LiAuSn [P6$_3$/mmc, no. 194], $\mathrm{Cd_{Au}}$ defect, 25% Cd substitution | PBE | mean distance from the doped site to its 11 nearest neighbours 3.153 Å | change in volume per atom 3.501 %
Hg [P6/mmm, no. 191], $\mathrm{Mg_{Hg}}$ defect (11-fold site), 1-in-27 replacement | PBEsol | mean distance from the doped site to its 11 nearest neighbours 3.162 Å | change in volume per atom -1.502 %